r²SCAN run on Mg2VO3 (I4/mmm) finished: net magnetic moment μ = 0.00 μB/atom
r²SCAN run on Au₄Ga₆K (I4/mmm) finished: net magnetic moment μ = 0.00 μB/atom
r²SCAN run on CdCsRbSe₄Si (Pca2₁) finished: net magnetic moment μ = 0.00 μB/atom
r²SCAN run on LiMgCoNiGe2 (P4mm) finished: net magnetic moment μ = 0.00 μB/atom
HSE06+D3 run on ordered Hg₀.₅Zn₀.₅Se (I4̄2d) finished: net magnetic moment μ = 0.00 μB/atom
r²SCAN run on MnNbO₆Y (Cm) finished: net magnetic moment μ = 0.00 μB/atom
r²SCAN run on Co₃GaNi₁₂ (Im3̄m) finished: net magnetic moment μ = 0.87 μB/atom
r²SCAN run on Al₂RuZr₆ (P6̄2m) finished: net magnetic moment μ = 0.00 μB/atom
r2SCAN+D4 run on GeSe₂ (Ibam) finished: net magnetic moment μ = 0.00 μB/atom
r2SCAN+rVV10 run on BaBi₃ (Pm3̄m) finished: net magnetic moment μ = 0.00 μB/atom
r²SCAN run on CoLi₂Si₃ (P6₃/mmc) finished: net magnetic moment μ = 0.00 μB/atom
r2SCAN+rVV10 run on Si3B4O12 (C2) finished: net magnetic moment μ = 0.00 μB/atom
r2SCAN+U run on F₄MnV (P2/m) finished: net magnetic moment μ = 0.00 μB/atom
r2SCAN+U run on O₃W (P6₃) finished: net magnetic moment μ = 0.00 μB/atom
r2SCAN+rVV10 run on W2TeSeS2 (Amm2) finished: net magnetic moment μ = 0.00 μB/atom
r2SCAN+rVV10 run on Ba₂O₆SbSn (Fm3̄m) finished: net magnetic moment μ = 0.00 μB/atom
optB86b-vdW run on PSe₂ (P3̄m1) finished: net magnetic moment μ = 0.00 μB/atom
r²SCAN run on AsLaSSr (F4̄3m) finished: net magnetic moment μ = 0.00 μB/atom
HSEsol run on ordered Mg₀.₅Hg₀.₅S (R3̄m) finished: net magnetic moment μ = 0.00 μB/atom
r2SCAN+rVV10 run on As₆KRbSi₆ (Pmc2₁) finished: net magnetic moment μ = 0.00 μB/atom
r²SCAN run on Ag2BeSiTeSe3 (P1) finished: net magnetic moment μ = 0.00 μB/atom
r2SCAN+rVV10 run on In₂NaRbTe₄ (P4/mcc) finished: net magnetic moment μ = 0.00 μB/atom
r²SCAN run on Co₃Sb₁₂TlZn (R3̄) finished: net magnetic moment μ = 0.00 μB/atom
rev-vdW-DF2 run on B₂F₄ (P2₁/c) finished: net magnetic moment μ = 0.00 μB/atom
r²SCAN run on MgHfAlB6 (P6mm) finished: net magnetic moment μ = 0.00 μB/atom
r2SCAN+U run on Ga2O3 (Immm) finished: net magnetic moment μ = 0.00 μB/atom
r2SCAN0 run on cubic perovskite BaO₃Si finished: net magnetic moment μ = 0.00 μB/atom
r²SCAN run on HOTm (R3̄m) (remark: 4f moments left out) finished: net magnetic moment μ = 0.00 μB/atom
r²SCAN run on Ac₄S₃Sb (I4/mmm) finished: net magnetic moment μ = 0.00 μB/atom
r²SCAN run on monoclinic Y2O3 (C2/m) finished: net magnetic moment μ = 0.00 μB/atom
r2SCANh run on OsSn₂ (Cmce) finished: net magnetic moment μ = 0.00 μB/atom
r2SCAN+rVV10 run on Si2OS3 (P2/c) finished: net magnetic moment μ = 0.00 μB/atom